Calculated properties

AgIn$_{2}$PSe$_{2}$ [I$\bar{4}$m2]
functional: r2SCAN+rVV10
mass density: 5.42 g/cc
signed distance to the hull of all other phases (positive above): 16 meV/atom
cohesive energy E$_{c}$: 3.34 eV atom⁻¹

C3A (Ca$_{3}$Al$_{2}$O$_{6}$) [R3]
functional: HSE06 hybrid DFT
calculated E$_{g}$ (direct): 5.22 eV
mass density: 2.95 g/cc
signed distance to the hull of all other phases (positive above): 54 meV/atom
experiment: Ca3Al2O6 (cubic, Pa-3): density 3.038 g/cm³ (298 K)

Ag$_{3}$Se$_{4}$Ti [P$\bar{4}$3m]
functional: r2SCAN meta-GGA
formation energy: -0.52 eV atom⁻¹

InNTi$_{3}$ [Pm$\bar{3}$m], (2 1 1) facet
functional: DFT (PBEsol)
surface formation energy: 2.24 J m⁻²

lead-tin yellow type I (Pb$_{2}$SnO$_{4}$) [P4$_{2}$/mbc]
functional: strained cells' stresses (r2SCAN)
longitudinal modulus C$_{L}$ as entered in AMSET: 78 GPa

CuIn$_{3}$P$_{2}$Se$_{2}$ [P$\bar{4}$m2]
functional: r2SCAN+rVV10
mass density: 5.24 g/cc
signed distance to the hull of all other phases (positive above): 9 meV/atom
cohesive energy E$_{c}$: 3.51 eV atom⁻¹

BiAsO4 [I41/a]
functional: r2SCAN meta-GGA
largest eigenvalue of κ$_{lat}$ (r2SCAN, phonon BTE, T = 300 K): 2.89 W/(m·K)

calcium ferrite-type strontium indium oxide
functional: r2SCAN meta-GGA
shear modulus G: 72 GPa
Young's modulus: 185 GPa